First-principles data

amorphous Ga39Sn34Zn27 oxide was studied in r2SCAN+rVV10 (remark: a learned potential made the glass; this method failed its lab check; its conductivities tend to be low), where its κAF at 300 K equals 0.859 W m-1 K-1 and its Dth at 300 K equals 0.326 mm²/s.